formula	symmetry	case	functional	DOS within ~0.4 eV of E_F [states/eV per atom]
δ-HfN	-	magnesium-for-hafnium substitution (Mg_Hf), 1 in 27	r²SCAN	0.257
CaGa3Al	I4mm	cadmium-for-aluminum substitution (Cd_Al), 1 in 9	SOGGA	0.267
ZrTiVN3	P3m1	-	GGA-PBEsol	0.534
Pd2Bi	Cmc21	-	AM05	0.377